Task: estimate the r²SCAN+rVV10 result for tetragonal Ag₂AsAuSe₄ (No. 82).
Answer: orbital-resolved DOS at EF for Ag 4d (eV⁻¹ per Ag atom) 0.008, orbital-resolved DOS at EF for Au 5d (eV⁻¹ per Au atom) 0.018, orbital-resolved DOS at EF for As 4s (eV⁻¹ per As atom) 0.00, orbital-resolved DOS at EF for As 4p (eV⁻¹ per As atom) 0.001 and orbital-resolved DOS at EF for Se 4p (eV⁻¹ per Se atom) 0.020

Task: estimate the r²SCAN+rVV10 result for rhombohedral AgK₂S₈Sn₃ (No. 160).
Answer: orbital-resolved DOS at EF for Ag 4d (eV⁻¹ per Ag atom) 0.43, orbital-resolved DOS at EF for Sn 5s (eV⁻¹ per Sn atom) 0.003, orbital-resolved DOS at EF for Sn 5p (eV⁻¹ per Sn atom) 0.004 and orbital-resolved DOS at EF for S 3p (eV⁻¹ per S atom) 0.19

Q: What does r²SCAN+rVV10 give for trigonal Eu₂S₃Tl (No. 164)?
A: The orbital-resolved DOS at EF for Tl 6s (eV⁻¹ per Tl atom) is 0.027, the orbital-resolved DOS at EF for Tl 6p (eV⁻¹ per Tl atom) is 0.026, the orbital-resolved DOS at EF for Eu 5d (eV⁻¹ per Eu atom) is 0.066, the orbital-resolved DOS at EF for Eu 4f (eV⁻¹ per Eu atom) is 3.13 and the orbital-resolved DOS at EF for S 3p (eV⁻¹ per S atom) is 0.15.

Task: estimate the r2SCAN result for PtCu6Ga2 (C2/c).
Answer: orbital-resolved DOS at EF for Pt 5d (eV⁻¹ per Pt atom) 0.24, orbital-resolved DOS at EF for Cu 3d (eV⁻¹ per Cu atom) 0.10, orbital-resolved DOS at EF for Ga 4s (eV⁻¹ per Ga atom) 0.11 and orbital-resolved DOS at EF for Ga 4p (eV⁻¹ per Ga atom) 0.35

Q: What does r2SCAN give for monoclinic Ag₈Pd₃ (No. 12)?
A: The orbital-resolved DOS at EF for Pd 4d (eV⁻¹ per Pd atom) is 0.22 and the orbital-resolved DOS at EF for Ag 4d (eV⁻¹ per Ag atom) is 0.038.

Task: estimate the r2SCAN result for monoclinic GaGePt₆Sr₂ (No. 12).
Answer: orbital-resolved DOS at EF for Sr 4d (eV⁻¹ per Sr atom) 0.12, orbital-resolved DOS at EF for Pt 5d (eV⁻¹ per Pt atom) 0.21, orbital-resolved DOS at EF for Ga 4s (eV⁻¹ per Ga atom) 0.050, orbital-resolved DOS at EF for Ga 4p (eV⁻¹ per Ga atom) 0.26, orbital-resolved DOS at EF for Ge 4s (eV⁻¹ per Ge atom) 0.043 and orbital-resolved DOS at EF for Ge 4p (eV⁻¹ per Ge atom) 0.28

Task: estimate the r2SCAN result for tetragonal AgGa₄Y₅ (No. 123).
Answer: orbital-resolved DOS at EF for Y 4d (eV⁻¹ per Y atom) 0.71, orbital-resolved DOS at EF for Ag 4d (eV⁻¹ per Ag atom) 0.12, orbital-resolved DOS at EF for Ga 4s (eV⁻¹ per Ga atom) 0.038 and orbital-resolved DOS at EF for Ga 4p (eV⁻¹ per Ga atom) 0.24

Task: estimate the r2SCAN result for rhombohedral P₃STh₄ (No. 166).
Answer: orbital-resolved DOS at EF for Th 6d (eV⁻¹ per Th atom) 0.65, orbital-resolved DOS at EF for Th 5f (eV⁻¹ per Th atom) 0.41, orbital-resolved DOS at EF for P 3p (eV⁻¹ per P atom) 0.086 and orbital-resolved DOS at EF for S 3p (eV⁻¹ per S atom) 0.063

Task: estimate the r2SCAN result for tetragonal Rh₂SrZn₂ (No. 139).
Answer: orbital-resolved DOS at EF for Sr 4d (eV⁻¹ per Sr atom) 0.26, orbital-resolved DOS at EF for Rh 4d (eV⁻¹ per Rh atom) 0.60 and orbital-resolved DOS at EF for Zn 3d (eV⁻¹ per Zn atom) 0.017

Task: estimate the r2SCAN result for rhombohedral Al₉La₅ (No. 166).
Answer: orbital-resolved DOS at EF for La 5d (eV⁻¹ per La atom) 1.03, orbital-resolved DOS at EF for La 4f (eV⁻¹ per La atom) 0.098 and orbital-resolved DOS at EF for Al 3p (eV⁻¹ per Al atom) 0.32

Q: What does r2SCAN give for orthorhombic CuPd₁₄Sn (No. 38)?
A: The orbital-resolved DOS at EF for Pd 4d (eV⁻¹ per Pd atom) is 1.20, the orbital-resolved DOS at EF for Cu 3d (eV⁻¹ per Cu atom) is 0.15, the orbital-resolved DOS at EF for Sn 5s (eV⁻¹ per Sn atom) is 0.11 and the orbital-resolved DOS at EF for Sn 5p (eV⁻¹ per Sn atom) is 0.26.

Task: estimate the r2SCAN result for BaScGa2 (P4/mmm).
Answer: orbital-resolved DOS at EF for Ba 5d (eV⁻¹ per Ba atom) 0.64, orbital-resolved DOS at EF for Sc 3d (eV⁻¹ per Sc atom) 0.90, orbital-resolved DOS at EF for Ga 4s (eV⁻¹ per Ga atom) 0.065 and orbital-resolved DOS at EF for Ga 4p (eV⁻¹ per Ga atom) 0.46

Q: What does r2SCAN give for Ti4Mo5 (C2/m)?
A: The orbital-resolved DOS at EF for Ti 3d (eV⁻¹ per Ti atom) is 1.05 and the orbital-resolved DOS at EF for Mo 4d (eV⁻¹ per Mo atom) is 0.79.

Q: What does r2SCAN give for rhombohedral Cu₃NbO₁₂Ti₃ (No. 148)?
A: The orbital-resolved DOS at EF for Cu 3d (eV⁻¹ per Cu atom) is 0.33, the orbital-resolved DOS at EF for Ti 3d (eV⁻¹ per Ti atom) is 0.10, the orbital-resolved DOS at EF for Nb 4d (eV⁻¹ per Nb atom) is 0.087 and the orbital-resolved DOS at EF for O 2p (eV⁻¹ per O atom) is 0.12.

Q: What does r2SCAN give for hexagonal AsC₂Nb₄Sn (No. 187)?
A: The orbital-resolved DOS at EF for Nb 4d (eV⁻¹ per Nb atom) is 0.74, the orbital-resolved DOS at EF for Sn 5s (eV⁻¹ per Sn atom) is 0.044, the orbital-resolved DOS at EF for Sn 5p (eV⁻¹ per Sn atom) is 0.25, the orbital-resolved DOS at EF for C 2p (eV⁻¹ per C atom) is 0.098, the orbital-resolved DOS at EF for As 4s (eV⁻¹ per As atom) is 0.020 and the orbital-resolved DOS at EF for As 4p (eV⁻¹ per As atom) is 0.15.

Task: estimate the r2SCAN result for tetragonal Co₂InNRu (No. 123).
Answer: orbital-resolved DOS at EF for Co 3d (eV⁻¹ per Co atom) 0.53, orbital-resolved DOS at EF for Ru 4d (eV⁻¹ per Ru atom) 0.47, orbital-resolved DOS at EF for In 5s (eV⁻¹ per In atom) 0.027, orbital-resolved DOS at EF for In 5p (eV⁻¹ per In atom) 0.085 and orbital-resolved DOS at EF for N 2p (eV⁻¹ per N atom) 0.14

Task: estimate the r2SCAN result for orthorhombic In₆Pd₆Sr (No. 71).
Answer: orbital-resolved DOS at EF for Sr 4d (eV⁻¹ per Sr atom) 0.51, orbital-resolved DOS at EF for Pd 4d (eV⁻¹ per Pd atom) 0.41, orbital-resolved DOS at EF for In 5s (eV⁻¹ per In atom) 0.069 and orbital-resolved DOS at EF for In 5p (eV⁻¹ per In atom) 0.59

Task: estimate the r2SCAN result for orthorhombic Hf₃Mg₂Zn₂ (No. 65).
Answer: orbital-resolved DOS at EF for Hf 5d (eV⁻¹ per Hf atom) 0.89 and orbital-resolved DOS at EF for Zn 3d (eV⁻¹ per Zn atom) 0.008

Q: What does r2SCAN give for tetragonal Co₄Fe₃Ge (No. 123)?
A: The orbital-resolved DOS at EF for Fe 3d (eV⁻¹ per Fe atom) is 0.22, the orbital-resolved DOS at EF for Co 3d (eV⁻¹ per Co atom) is 0.13, the orbital-resolved DOS at EF for Ge 4s (eV⁻¹ per Ge atom) is 0.042 and the orbital-resolved DOS at EF for Ge 4p (eV⁻¹ per Ge atom) is 0.23.

Q: What does r2SCAN give for hexagonal In₃IrY₈ (No. 186)?
A: The orbital-resolved DOS at EF for Y 4d (eV⁻¹ per Y atom) is 0.096, the orbital-resolved DOS at EF for Ir 5d (eV⁻¹ per Ir atom) is 0.024, the orbital-resolved DOS at EF for In 5s (eV⁻¹ per In atom) is 0.003 and the orbital-resolved DOS at EF for In 5p (eV⁻¹ per In atom) is 0.042.

Task: estimate the r2SCAN result for hexagonal Al₆FeGe₂ (No. 189).
Answer: orbital-resolved DOS at EF for Fe 3d (eV⁻¹ per Fe atom) 0.33, orbital-resolved DOS at EF for Al 3p (eV⁻¹ per Al atom) 0.099, orbital-resolved DOS at EF for Ge 4s (eV⁻¹ per Ge atom) 0.009 and orbital-resolved DOS at EF for Ge 4p (eV⁻¹ per Ge atom) 0.15

Task: estimate the r2SCAN result for monoclinic In₅Mg₃ (No. 8).
Answer: orbital-resolved DOS at EF for In 5s (eV⁻¹ per In atom) 0.11 and orbital-resolved DOS at EF for In 5p (eV⁻¹ per In atom) 0.39

Task: estimate the r2SCAN result for Y11In6Ge4 (I4/mmm).
Answer: orbital-resolved DOS at EF for Y 4d (eV⁻¹ per Y atom) 0.44, orbital-resolved DOS at EF for In 5s (eV⁻¹ per In atom) 0.019, orbital-resolved DOS at EF for In 5p (eV⁻¹ per In atom) 0.39, orbital-resolved DOS at EF for Ge 4s (eV⁻¹ per Ge atom) 0.003 and orbital-resolved DOS at EF for Ge 4p (eV⁻¹ per Ge atom) 0.14

Task: estimate the r2SCAN result for orthorhombic Cr₃Ga₂Mo₃ (No. 25).
Answer: orbital-resolved DOS at EF for Mo 4d (eV⁻¹ per Mo atom) 0.53, orbital-resolved DOS at EF for Cr 3d (eV⁻¹ per Cr atom) 0.56, orbital-resolved DOS at EF for Ga 4s (eV⁻¹ per Ga atom) 0.014 and orbital-resolved DOS at EF for Ga 4p (eV⁻¹ per Ga atom) 0.12

Task: estimate the r2SCAN result for orthorhombic Cu₅Pt₃ (No. 65).
Answer: orbital-resolved DOS at EF for Pt 5d (eV⁻¹ per Pt atom) 0.50 and orbital-resolved DOS at EF for Cu 3d (eV⁻¹ per Cu atom) 0.20

Q: What does r2SCAN give for La3Sc2Ge3 (P63/mcm)?
A: The orbital-resolved DOS at EF for La 5d (eV⁻¹ per La atom) is 0.60, the orbital-resolved DOS at EF for La 4f (eV⁻¹ per La atom) is 0.052, the orbital-resolved DOS at EF for Sc 3d (eV⁻¹ per Sc atom) is 1.10, the orbital-resolved DOS at EF for Ge 4s (eV⁻¹ per Ge atom) is 0.006 and the orbital-resolved DOS at EF for Ge 4p (eV⁻¹ per Ge atom) is 0.10.

Task: estimate the r2SCAN result for SrPt3Al5 (Cmcm).
Answer: orbital-resolved DOS at EF for Sr 4d (eV⁻¹ per Sr atom) 0.45, orbital-resolved DOS at EF for Pt 5d (eV⁻¹ per Pt atom) 0.20 and orbital-resolved DOS at EF for Al 3p (eV⁻¹ per Al atom) 0.32

Q: What does r2SCAN give for monoclinic Pd₃Pt₇ (No. 12)?
A: The orbital-resolved DOS at EF for Pd 4d (eV⁻¹ per Pd atom) is 1.52 and the orbital-resolved DOS at EF for Pt 5d (eV⁻¹ per Pt atom) is 1.57.

Q: What does r2SCAN give for orthorhombic IrO₆Rh₂ (No. 58)?
A: The orbital-resolved DOS at EF for Rh 4d (eV⁻¹ per Rh atom) is 0.89, the orbital-resolved DOS at EF for Ir 5d (eV⁻¹ per Ir atom) is 0.59 and the orbital-resolved DOS at EF for O 2p (eV⁻¹ per O atom) is 0.33.

Task: estimate the r2SCAN result for Th2Ni17-type Co₁₇Yb₂.
Answer: orbital-resolved DOS at EF for Yb 5d (eV⁻¹ per Yb atom) 0.37, orbital-resolved DOS at EF for Yb 4f (eV⁻¹ per Yb atom) 1.64 and orbital-resolved DOS at EF for Co 3d (eV⁻¹ per Co atom) 0.78

Task: estimate the r2SCAN result for hexagonal Al₆Sc₂Zr (No. 191).
Answer: orbital-resolved DOS at EF for Sc 3d (eV⁻¹ per Sc atom) 0.54, orbital-resolved DOS at EF for Zr 4d (eV⁻¹ per Zr atom) 0.60 and orbital-resolved DOS at EF for Al 3p (eV⁻¹ per Al atom) 0.14

Q: What does r2SCAN give for tetragonal Mg₄NSb₂ (No. 139)?
A: The orbital-resolved DOS at EF for Sb 5s (eV⁻¹ per Sb atom) is 0.008, the orbital-resolved DOS at EF for Sb 5p (eV⁻¹ per Sb atom) is 1.20 and the orbital-resolved DOS at EF for N 2p (eV⁻¹ per N atom) is 0.27.